Computed values

| Crystal | Space group | Case | Functional | Remark | Result |
|---|---|---|---|---|---|
| RbYTl₂Cl₆ | R3 | neutral vacancy on the Tl sublattice (V_Tl) (site 2 of 2), supercell of 30 atoms | PBEsol | - | mean outward shift of the defect site's first shell of neighbours 0.198 Å; largest shift of a host atom 0.414 Å |
| La2YPt2 | P4/mbm | neutral Y-on-Pt antisite, 30-atom cell | vdW-DF-cx | - | density of states within about 0.4 eV of the Fermi level 1.025 states/eV per atom |
| (010)-oriented Mn₂Rh₃Ge surface | Cmmm | slab thickness = 6.4 Å | HSE06 | doubtful: it includes the strain energy of another functional's geometry | surface energy 1.78 J/m2 |
| 6R-TaS₂ | - | vanadium on the Ta site (site 2 of 2), site fraction 1/8 | rVV10 | - | lattice constant a 3.371 Å; lattice constant c 35.95 Å; mean distance from the doped site to its 6 nearest neighbours 2.453 Å; change in volume per atom -0.830 % |
| Ca2CuO3 | Immm | (100) surface, 8.1 Å film | PBEsol | - | surface energy 1.58 J/m2 |
| ZrP₂O₆F₂ | - | Cl on the F site (Cl_F) in a sheet, site fraction 1/6 | r2SCAN | doubtful | electron affinity 3.28 eV |
| IrPdZnSn | I-4m2 | - | PBEsol | - | lowest optical phonon at the zone centre (negative if imaginary) 58.81 cm⁻¹ |
| (010)-oriented In₂HfSiO₇ surface | Cm | slab thickness = 4.4 Å | mBEEF | - | ionization energy 6.61 eV |
| SnPt₄Se₁₀ | P-3m1 | neutral interstitial Pt (Ptᵢ), relative to the pure elements, supercell of 45 atoms | HSE06+D3(BJ) | doubtful: it includes the strain energy of another functional's geometry | defect formation energy 1.02 eV |
| Mg₇In₂Ga | P3m1 | neutral vacancy on the In sublattice (V_In) (8-fold site), supercell of 40 atoms | r2SCAN | - | mean outward shift of the defect site's first shell of neighbours -0.002 Å; largest shift of a host atom 0.206 Å |
| Cu₂ZrTe₃ | C2/m | - | r²SCAN+D3(BJ) | - | computed band gap 0.00 eV |
| B2 NiMn | Pm-3m | W substituting for Mn, 12.5% W | MS1 | - | density of states within about 0.4 eV of the Fermi level 0.762 states/eV per atom; spin polarisation near the Fermi level -41.58 %; net spin moment of the cell 34.9 μB; largest spin moment on one atom 3.863 μB |
| (100)-oriented Fe₄Pd₄Ni surface | I4/mmm | slab thickness = 8.0 Å | HSE06 | doubtful: the cells may be in different spin or electronic states, so their differences needn't come from the stated change | density of states within about 0.2 eV of the Fermi level 0.315 states/eV per atom; spin polarisation near the Fermi level -39.58 % |
| Ga₂Al₂BN₅ | Imm2 | Si on the N site (Si_N) (site 1 of 5), 20% Si doping | r2SCAN | - | lattice constant a 3.016 Å; lattice constant b 2.993 Å; lattice constant c 24.77 Å; mean distance from the doped site to its 4 nearest neighbours 2.422 Å; change in volume per atom 14.04 % |
| CuInW2O8 | P2 | neutral W vacancy (site 2 of 2), 24-atom cell | HSE06 | - | computed widest gap near the Fermi level 1.688 eV; computed gap between filled and empty levels 0.810 eV; net spin moment of the cell 4 μB; largest spin moment on one atom 0.968 μB |
| (010)-oriented TaNbW₆ surface | Imm2 | slab thickness = 4.5 Å | r2SCAN | - | surface energy 3.24 J/m2 |